DFT results

## rhombohedral Rb4PtPdF12 [R-3m, #166]
SCAN results
remark: doubtful: it includes the strain energy of another functional's geometry
formation energy: -2.38 eV/atom

## AuInSn2 [P-3m1]
LDA results
remark: doubtful: it includes the strain energy of another functional's geometry
formation energy: -0.06 eV/atom

## GaAlP2 [Ima2]
LDA results
remark: doubtful: it includes the strain energy of another functional's geometry
formation energy: -0.49 eV/atom

## Al2GaAs3 [P3m1]
LDA results
formation energy: -0.44 eV/atom

## monoclinic BaSrBi4O12 [P2/m, #10]
PBEsol results
formation energy: -1.44 eV/atom

## GeSiO4 [Fmmm]
PBE results
remark: doubtful
formation energy: -2.15 eV/atom

## cubic Cs2RbAgF6 [Fm-3m, #225]
rSCAN results
remark: doubtful: it includes the strain energy of another functional's geometry
formation energy: -2.26 eV/atom

## rhombohedral Hg2BiCl [R3m, #160]
PBE results
formation energy: -0.14 eV/atom

## gamma-magnesium orthosilicate
PBEsol results
formation energy: -2.80 eV/atom
measured: formation enthalpy = -2127 kJ/mol (ringwoodite, 298 K)

## tetragonal BaTi2FeF11 [I4/m, #87]
PBE+U results
formation energy: -3.51 eV/atom

## rhombohedral cesium magnesium trichloride (CsMgCl3) [R-3m, #166]
SevenNet-0 (machine-learned potential) results
formation energy: -2.03 eV/atom

## MgCd2ZnS4 [P3m1], P3m1 order with 10% unlike pairs
WC results
remark: doubtful: it includes the strain energy of another functional's geometry
formation energy: -0.88 eV/atom

## orthorhombic ZrTi3Si2Ge2 [Pmm2, #25]
PET-OMat-S (machine-learned potential) results
formation energy: -0.50 eV/atom

## hexagonal CaCdGe [P-62m, #189]
PET-OMAD-S (machine-learned potential) results
formation energy: -0.54 eV/atom

## cubic SrPbZrTiO6 [F-43m, #216]
SCAN results
remark: doubtful: it includes the strain energy of another functional's geometry
formation energy: -3.12 eV/atom

## orthorhombic GaAlSb2 [Pmn2_1, #31]
PBE results
formation energy: -0.16 eV/atom